formula, space group, method, relative energy E_rel (reference: P2/c ordering) [meV atom⁻¹]
TaInO4, #30, r2SCAN, 29.83
InNbO4, Cc, r2SCAN, 61.95